DFT results

PET-OMat-S+D3(BJ) (machine-learned potential) gives InAsO4 (Cmcm) a bulk modulus B of 82 GPa.

PBEsol gives Zn2GeSiN4 (I-4) a bulk modulus B of 196 GPa.

PBEsol gives ordered Sn0.25Si0.375Ge0.375 (Pm) a bulk modulus B of 67 GPa.

PBEsol gives ScAl2CNO (R-3m) a bulk modulus B of 187 GPa.